Computed values

Formula, Symmetry, System, Theory, Remark, Result
α-quartz SiO2, "P3221, No. 154", "fluorine interstitial adjacent to arsenic replacing silicon, charge -1, spin 1/2, about C1 symmetry, nucleus: O with 1 Si at 1.60 Å and 1 As at 1.84 Å, 1.84 Å from the atom with the most spin", DD-PBE0 on HSE06 geometries, this charge is never the stable one, ¹⁷O hyperfine coupling (Axx + Ayy + Azz)/3 -115 MHz; anisotropic ¹⁷O hyperfine coupling constant b (A∥ = a + 2b) -21.9 MHz; ¹⁷O CQ -5.91 MHz; Voronoi spin population of the atom 0.131 electrons
cubic Y2O3, "Ia-3, No. 206", "nitrogen replacing oxygen, charge +2, spin 1/2, about C1 symmetry, nucleus: O with 1 N at 1.38 Å and 3 Y at 2.27 to 2.57 Å, 1.38 Å from the atom with the most spin", PBEsol on HSE06 geometries, -, ¹⁷O hyperfine coupling (Axx + Ayy + Azz)/3 -10.3 MHz; anisotropic ¹⁷O hyperfine coupling constant b (A∥ = a + 2b) -42.6 MHz; ¹⁷O CQ -10.1 MHz; Voronoi spin population of the atom 0.254 electrons
monoclinic HfO2, P21/c, "N on O's site next to N on O's site, charge +2, spin 1, on the O site with 3 Hf at a mean 2.08 Å and the O site with 3 Hf at a mean 2.08 Å, about C1 symmetry, nucleus: O with 4 Hf at 2.12 to 2.33 Å, 2.85 Å from the atom with the most spin", hybrid DFT (HSE06), -, ¹⁷O hyperfine coupling (Axx + Ayy + Azz)/3 -1.82 MHz; anisotropic ¹⁷O hyperfine coupling constant b (A∥ = a + 2b) -1.14 MHz; ¹⁷O CQ -0.43 MHz; electric field gradient asymmetry parameter 0.35; Voronoi spin population of the atom 0.016 electrons; p contribution to the site's PAW-sphere spin magnetisation 0.009 electrons
m-ZrO2, -, "iron replacing zirconium, charge +1, spin 5/2, about C1 symmetry, nucleus: O with 1 Fe at 1.87 Å and 2 Zr at 2.11 Å, 1.87 Å from the atom with the most spin", PBEsol on HSE06 geometries, not a gapped ground state in this method, ¹⁷O hyperfine coupling (Axx + Ayy + Azz)/3 -2.44 MHz; anisotropic ¹⁷O hyperfine coupling constant b (A∥ = a + 2b) 2.31 MHz; ¹⁷O CQ -3.69 MHz; Voronoi spin population of the atom 0.098 electrons